Crystal; Case; Functional; Mean bond length ⟨d(B–Br)⟩ [Å]; Mean bond length ⟨d(B–N)⟩ [Å]; Shortest intermolecular Br···H distance [Å]; Shortest intermolecular Br···B distance [Å]; Shortest nonbonded B...B distance between molecules [Å]
solid B3N3H3Br3 (SMILES BrB1NB(Br)NB(Br)N1); molecular crystal, space group Pnma, Z = 4; rev-vdW-DF2; 1.954; 1.425; 2.55; 3.45; 3.70